At the PBE level, Ti$_{5}$VC$_{6}$ (space group C2/m, #12) shows an electronic density of states near the Fermi level (within about 0.4 eV) of 0.252 states/eV per atom. At the PET-MAD-S 1.6 (machine-learned potential) level, In7Sb (space group P-6m2) shows a lowest zone-centre optic mode frequency (negative when imaginary) of -36.17 cm-1. According to SevenNet-0 (machine-learned potential), ordered Mn$_{3}$Sn$_{0.5}$Ge$_{0.5}$C (space group P4/mmm, #123) has a mean atomic volume of 11.4 A^3/atom. At the PET-OMAD-S (machine-learned potential) level, Zr$_{2}$CSn MAX phase (space group P6$_{3}$/mmc, #194) shows a mean atomic volume of 17.6 A^3/atom.